Computed values

formula	symmetry	system	functional	remark	result
cubic Sc2O3	#206	interstitial tungsten (W_i) diffusion, path: the lowest for long-range travel, charge +2	r2SCAN	a rival form or path lies close; the supercell may bias an open shell's anisotropy; not checked against measurements	energy barrier to migration with the cell volume changed hydrostatically by -1.5% 2.711 eV; energy barrier to migration with the cell volume changed hydrostatically by +1.5% 2.772 eV; E_m at -2% biaxial (001) in-plane strain, most favourable orientation 2.447 eV; E_m at +2% biaxial (001) in-plane strain, most favourable orientation 2.518 eV; migration energy at -1% strain under uniaxial stress along [110], most favorable orientation 2.636 eV; migration energy at +1% strain under uniaxial stress along [110], most favorable orientation 2.668 eV
rhombohedral LaAlO3	R-3c	In migration by the interstitial mechanism, path: the lowest for long-range travel within one plane, charge +1	r2SCAN	rough, as the host's stress is far from linear; depends on the cell's size; a rival form or path lies close; not checked against measurements	energy barrier to migration with the cell volume changed hydrostatically by -1.5% 1.222 eV; energy barrier to migration with the cell volume changed hydrostatically by +1.5% 0.993 eV; activation energy for migration under +2% biaxial strain in the (001) plane 0.588 eV